Computed values

We ran DFT-r2SCAN on trigonal HfZrC (P3m1, #156) and found that its imaginary part of the interband dielectric function at 0.5 eV is 29, its imaginary part of the interband dielectric function at 0.75 eV is 30, its imaginary part of the interband dielectric function at 1 eV is 30, its imaginary part of the interband dielectric function at 1.25 eV is 13, its imaginary part of the interband dielectric function at 1.5 eV is 10 and its imaginary part of the interband dielectric function at 2 eV is 13.
When monoclinic BaSrYWO₆ (P2, #3) is calculated with r2SCAN+U, the hole effective mass along b is 1.8 m0, the hole mass 10° off [101] is 5.7 m0 and the hole mass 10° off [101̄] is 16 m0.